First-principles data

rev-vdW-DF2 gives one Br atom filling a monovacancy 4.6 Å beneath the Mo(100) surface a vertical position of Br above the clean surface's outermost atoms of -4.47 angstrom, a Δr(Br) relative to the lattice site of 0.13 angstrom, a Br–Mo NN distance of 2.65 angstrom, a Bader effective charge of Br of -0.62 e and a largest host-lattice atomic displacement u_max of 0.09 angstrom. rev-vdW-DF2 predicts that Br in place of one N atom 2.1 Å below the TiN(100) surface (remark: run without spin, though it may be magnetic) has a vertical position of Br above the clean surface's outermost atoms of -1.88 angstrom, a Δr(Br) relative to the lattice site of 0.26 angstrom, a Br–Ti NN distance of 2.37 angstrom, a Bader effective charge of Br of -0.72 e and a largest host-lattice atomic displacement u_max of 0.70 angstrom. rev-vdW-DF2 predicts that substitutional Br at the Mo site 3.1 Å below the Si-terminated (112) surface of tetragonal MoSi2 (off-site relaxation of Br) (remark: metastable, as a structure with a displaced host atom lies over 1 eV lower) has a vertical position of Br above the clean surface's outermost atoms of -2.33 angstrom, a Δr(Br) relative to the lattice site of 0.87 angstrom, a Br–Si NN distance of 2.42 angstrom, a Br–Mo NN distance of 2.62 angstrom, a Bader effective charge of Br of -0.66 e and a largest host-lattice atomic displacement u_max of 0.77 angstrom. rev-vdW-DF2 predicts that the NiSi(111) slab with one Br atom substituted at the Si site 0.3 Å below its Ni/Si-terminated surface (lattice constants ordered b < a < c, bromine displaced from the site upon relaxation) has a vertical position of Br above the clean surface's outermost atoms of 1.03 angstrom, a Δr(Br) relative to the lattice site of 1.41 angstrom, a Br–Ni NN distance of 2.37 angstrom, a Bader effective charge of Br of -0.38 e and a largest host-lattice atomic displacement u_max of 0.18 angstrom. rev-vdW-DF2 gives the Br_Al defect 2.1 Å beneath the Al/Ni-terminated (110) surface of NiAl a vertical position of Br above the clean surface's outermost atoms of -1.80 angstrom, a Δr(Br) relative to the lattice site of 0.33 angstrom, a Br–Ni NN distance of 2.37 angstrom, a Bader effective charge of Br of -0.45 e and a largest host-lattice atomic displacement u_max of 0.24 angstrom. rev-vdW-DF2 predicts that Br in place of one Si atom 4.2 Å below the Ru/Si-terminated CsCl-type RuSi(110) surface has a vertical position of Br above the clean surface's outermost atoms of -4.16 angstrom, a Δr(Br) relative to the lattice site of 0.06 angstrom, a Br–Ru NN distance of 2.52 angstrom, a Br–Si NN distance of 2.98 angstrom, a Bader effective charge of Br of -0.15 e and a largest host-lattice atomic displacement u_max of 0.10 angstrom.